Computed values

At the rev-vdW-DF2 level, the reaction CH3CH2OH* → CH3CH2O* + H* on Ru(0001) precovered with 1.9 (EtCp) per nm² (1.59 nm² cell) (remark: this method missed its lab check on clean surfaces' barriers) shows an activation barrier from the adsorbed reactant of 0.60 eV and a reverse activation barrier from the separately adsorbed products of 1.36 eV. At the r2SCAN level, an O atom (bonded to 1 In and 2 Ga; 2.64 Å from the defect) at interstitial H (charge +1; as a hydroxyl; nearest metals In at 2.4 Å, Ga at 2.6 Å, In at 2.7 Å, In at 2.9 Å and Ga at 3.2 Å) in amorphous In-Ga-O with In:Ga = 3:1 (remark: such values missed their lab check; a learned potential made the glass) shows a quadrupole coupling C_Q of ¹⁷O of 6.24 MHz and a field-gradient asymmetry η of 0.38. According to r2SCAN + spin-orbit coupling + Boltzmann transport with a constant mean free path, D024 ZrPd3 (P63/mmc) (r2SCAN structure) (remark: not checked against measurements) has a transverse orbital magnetoresistance Δρ/ρ (averaged over three axes, with field times mean free path at 100 T nm) of 0.79 %, a transverse orbital magnetoresistance Δρ/ρ (averaged over three axes, with field times mean free path at 1000 T nm) of 33 %, a longitudinal orbital magnetoresistance Δρ/ρ (averaged over three axes, with field times mean free path at 100 T nm) of 0.15 % and a longitudinal orbital magnetoresistance Δρ/ρ (averaged over three axes, with field times mean free path at 1000 T nm) of 4.3 %. According to harmonic transition-state theory on optB88-vdW//rev-vdW-DF2, the reaction Ir(CH2CHCH2)(CO)3* → Ir(CH2CCH2)(CO)3* + H* on Ir(111) (remark: the same calculation in rev-vdW-DF2 missed its lab check on barriers; the barrier may be far too high, as the path may not begin at the reactant's lowest pose; it probably has a faster way to split) has a log10 of the backward rate constant in s⁻¹ (300 °C, per site at unit coverages) of 5.6 and a log10 of the reaction probability per collision from the gas (300 °C) of 0.0. At the ωB97M-V//ωB97X-D3(BJ) level, the reactant complex of the gas-phase ligand exchange Cu(hfac)(vtms) + AlH3 → CuH(vtms) + AlH2(hfac) (singlet; hfac: hexafluoroacetylacetonate, vtms: vinyltrimethylsilane, SiC5H12) (remark: not checked against measurements) shows an enthalpy at 298 K relative to the separated reactants of -71.5 kJ/mol. According to DLPNO-CCSD(T)/CBS//B3LYP-D4 plus ωB97M-V/SMD solvation, Si–N bond cleavage in SiH(NH2)2–NHSiH3 (cluster model of H-rich nitride or polysilazane) by HF in aqueous solution (with 3 extra explicit water molecules and 1 M etchant, via an associative route) (remark: this method missed its lab check; probably overstates the barrier, as another protonated group would leave first; ωB97M-V's Si-N barriers are far below those from measured etch rates) has a Gibbs energy barrier at 25 °C (largest rise from the reactants or any minimum reached first) of 67.6 kJ/mol and a log10 of the Eyring rate per bond in s⁻¹ (25 °C, 1 mol/L of etchant) of 0.9. At the r2SCAN ΔSCF level, an oxygen divacancy (V_O–V_O) in beta-Ga2O3 (C2/m, monoclinic) (charge 0, on the O site with 3 Ga at 1.84 to 1.94 Å, atom: O with 4 Ga at 1.93 to 2.07 Å, 3.0 Å from the defect) (remark: such values missed their lab check) shows a core-level O 1s binding-energy shift (relative to the same site in the perfect crystal) of -0.38 eV, a core-level O 1s binding-energy shift (relative to the mean over O's sites in the perfect crystal) of -0.28 eV, an initial-state part of the O 1s shift (relative to the same site in the perfect crystal) of -0.24 eV and a final-state (screening) part of the O 1s shift (relative to the same site in the perfect crystal) of -0.14 eV. According to rev-vdW-DF2, the band of the Si-H stretch of SiH bonded to three Si (2 modes per cell) at the reacting site before the step Si-H* + SiMe3Cl → Si-SiMe3* + HCl on hydrogen-terminated silicon (100)-(2×1) with one hydrogen atom at each end of every dimer (cell area 1.2 nm²) has a mean length of the stretching bonds of 1.505 Å. According to ωB97M-V//r2SCAN+rVV10, the reaction Ru(tmm)(CO)3 → Ru(tmm)(CO)2* + CO (Ru(tmm)(CO)3 = tricarbonyl(trimethylenemethane)ruthenium) at a full inhibitor layer of butyl(dimethylamino)dimethylsilane (bound by SiMe2(nBu)(NMe2) + H* → SiC6H15* + C2H7N; 0.7 per nm²) on model SiOCH: methylated a-SiO2, 2.8 Si-CH3 nm⁻², 1.4 OH nm⁻² (1.45 nm² supercell) (remark: not checked against measurements; from a constrained structure, not a true saddle; one patch of a glass that a learned potential made; the slab may have a lower form) has a transition-state energy (relative to the separated reactants) of 1.07 eV, an activation barrier (from the adsorbed state) of 1.77 eV and a shift of the transition-state energy by the inhibitor (inhibited less uninhibited surface, each at its best site) of -0.05 eV. According to r2SCAN + spin-orbit coupling + Boltzmann transport with a constant mean free path, Y3Zn11 (Immm) (r2SCAN structure, axes a < b < c) (remark: not checked against measurements) has a transverse orbital magnetoresistance Δρ/ρ (averaged over three axes, with field times mean free path at 100 T nm) of 3.6 %, a transverse orbital magnetoresistance Δρ/ρ (averaged over three axes, with field times mean free path at 1000 T nm) of 82 %, a longitudinal orbital magnetoresistance Δρ/ρ (averaged over three axes, with field times mean free path at 100 T nm) of 1.5 % and a longitudinal orbital magnetoresistance Δρ/ρ (averaged over three axes, with field times mean free path at 1000 T nm) of 27 %. According to r2SCAN, an O atom (neighbours Ga at 1.88 Å (which has 5 O), Zn at 1.96 Å (3 O), In at 2.07 Å (4 O); 2.64 Å from the defect) at an O vacancy (charge +1; the missing O was bonded to 1 In, 1 Ga and 1 Zn; nearest metals Ga at 1.7 Å, Zn at 2.1 Å, In at 2.2 Å, Zn at 2.8 Å and Zn at 3.0 Å) in amorphous InGaZnO4 (a-InGaZnO4) (remark: not checked against measurements; a learned potential made the glass; this form is never the stable one in HSE06) has an isotropic ¹⁷O hyperfine coupling of -17.7 MHz, a principal ¹⁷O hyperfine value (smallest in size) of -7.1 MHz, a principal ¹⁷O hyperfine value (middle in size) of -7.2 MHz and a principal ¹⁷O hyperfine value (largest in size) of -38.7 MHz. At the transition-state theory on r2SCAN+rVV10 level, MoO2Cl2 adsorbed on a full inhibitor layer of 1-hexyne (bound by BuCCH → C6H9* + ½ H2; 5.9 per nm²), less one molecule per cell, on Mo(110) (clean surface) (1.54 nm² supercell) (remark: not checked against measurements; it binds more strongly between the inhibitors; with estimated vibrations) shows a Arrhenius activation energy of molecular desorption (400 °C) of 0.50 eV, a log10 of the prefactor of molecular desorption in s⁻¹ (400 °C) of 16.4, a log10 of the rate constant of molecular desorption in s⁻¹ (250 °C) of 11.6 and a log10 of the rate constant of molecular desorption in s⁻¹ (400 °C) of 12.7. According to r2SCAN+rVV10, a surface Al atom (bonded to 6 Ru and 2 Al, and to W of the adsorbate; 0.3 Å below the adsorbate-free surface's top heavy atom) beside intact adsorbed WCl5 on bare RuAl(110) surface (adsorbed at an areal density of 1.00/nm²) (remark: at best metastable, as a reacted form is lower) has a shortest bond length Al-Ru of 2.39 Å, a longest bond length Al-Ru of 2.58 Å, a bond length Al-Al of 2.74 Å and a bond length Al-W (to the adsorbate) of 2.56 Å. According to r2SCAN, an O atom (bonded to 1 Ga and 3 Zn; 2.74 Å from the defect) at an O vacancy holding one H (charge +1; as H on metal; the missing O was bonded to 1 In and 3 Zn; nearest metals Zn at 1.7 Å, Zn at 1.9 Å, In at 2.2 Å, Zn at 2.5 Å and Ga at 3.6 Å) in amorphous In-Ga-Zn oxide (In:Ga:Zn = 1:1:4) (remark: not checked against measurements; a learned potential made the glass; without the cell's charged background, about 0.2 eV higher per unit of positive charge; with the core hole its sign may differ) has an initial-state O 1s binding-energy shift (relative to its element's mean in the defect-free film) of 0.38 eV and an initial-state O 1s binding-energy shift (relative to the same atom without the defect) of 0.09 eV. According to r2SCAN+rVV10, wurtzite-type Al0.67Sc0.33N with zinc substituted on 2.08% and hafnium on 2.08% of the cation sites (σ = 0, single SQS configuration, Al30Sc16HfZnN48) has a volume per cation site of 23.23 Å³, a c/a ratio of 1.525 and a mean internal parameter u of 0.3965. At the r2SCAN+rVV10 level, methoxo(methyl)bis(methylcyclopentadienyl)hafnium adsorbed on amorphous Al2O3 with 7.2 OH per 100 Å² of surface (2.22 nm² supercell) (remark: not checked against measurements; includes a rearrangement of the surface; one patch of a glass that a learned potential made; the slab has a lower form) shows a molecular adsorption energy (negative if bound) of -1.46 eV.